Simulation summary

Crystal  Case  Theory  Remark  W 4f7/2 core-level binding energy relative to EF (calibrated against one experimental peak) [eV]  W 4f7/2 BE shift from the substrate signal [eV]
pristine tungsten (110) substrate  surface W atom (bonded to H and 10 W; level with the adsorbate-free surface's top heavy atom; one of 2 alike) beside the adsorbed product of the step SiH3(NiPr2) → SiH3* + NiPr2*, surface concentration Γ = 0.88 nm⁻²  PBEsol ΔSCF on r2SCAN+rVV10 geometries  its lab check passed, but had no case like this; the product may have lower forms  31.08  -0.31